{"compound": "hydroxylated (-111) surface of monoclinic ZrO2, with 4.5 bridging OH groups per nm²", "system": "reaction O-H* + HfCl4 → O-HfCl3* + HCl at a full inhibitor layer of butanethiol (bound by BuSH + OH* → C4H9S* + H2O; 3.0 per nm²), less one molecule per cell,, in-plane cell area 1.33 nm², pressure of the gas 10 Pa", "method": "transition-state theory on ωB97M-V//r²SCAN+rVV10", "remark": "not checked against measurements; from a constrained structure, not a true saddle; the products lie above the transition state; with estimated vibrations", "activation energy for reaction out of the adsorbed state from the Arrhenius equation at 250 °C [eV]": 0.94, "log10 of the forward rate constant from the adsorbed state (s⁻¹) at 250 °C": 4.1, "log10 of the reactive sticking probability at 250 °C": 0.0}
{"compound": "MgCl2 (10-14)", "system": "ligand transfer Cl* + Sn(acac)2 → acac* + SnCl(acac), which hands acac to a top Mg atom (originally bonded to 5 Cl), periodic surface cell, 1.56 nm² in area", "method": "rev-vdW-DF2//r²SCAN+rVV10", "remark": "r2SCAN+rVV10 missed its lab check on barriers; a lower path may exist", "intrinsic barrier from the adsorbed state [eV]": 0.63, "ETS relative to the separated reactants [eV]": -0.95, "reverse activation energy from an intermediate [eV]": 0.28, "effective barrier including desorption, defined as the largest rise from any state to a later state [eV]": 0.99}
{"compound": "RuAl", "space_group": "#221", "system": "free-standing (111) slab, 0.78 nm thick,, 9 atomic planes, Al termination on each side, ordered Cl adsorption on the top surface at 6.5 atoms nm⁻²", "method": "RPBE on rescaled r²SCAN geometries", "remark": "not checked against measurements", "surface binding energy per adsorbed Cl atom with respect to ½ Cl2 (negative if favourable, not ZPE-corrected) [eV]": -2.20}
{"compound": "ferroelectric o-phase (Pca21) HfO2 (001) layer between two grounded Pt (111) contacts", "system": "8 cation planes thick, fcc Pt strained to fit the film, abrupt single-domain model, polarization counted from cubic fluorite, at the interface that the polarization points toward", "method": "r²SCAN+rVV10", "remark": "not checked against measurements; the electrode is strained by up to 6.2%; an electrode reconstructed", "areal density of O(film)–Pt(electrode) contacts [per nm²]": 7.6, "min. contact length (film O to electrode Pt) [Å]": 2.19, "average O(film)–Pt(electrode) contact distance [Å]": 2.19, "areal density of Hf(film)–Pt(electrode) contacts [per nm²]": 30.6, "min. contact length (film Hf to electrode Pt) [Å]": 2.93, "average Hf(film)–Pt(electrode) contact distance [Å]": 3.01}